First-principles data

HfZrN2 (P-3m1, trigonal), neutral N self-interstitial, 32-atom simulation cell, with respect to the elemental phases; PBE (remark: doubtful: it includes the strain energy of another functional's geometry); E_f: 3.59 eV
Ni3In2Sb2 (Cm), Co substituting for Ni (next to 3 In, 2 Ni and 3 Sb), 6.67% Co; PBE; lattice parameter a: 12.39 Å; b: 4.065 Å; lattice parameter c: 5.293 Å; ⟨d_NN⟩ (dopant site, 8-fold coordination): 2.647 Å; relative change in mean atomic volume: -0.085 %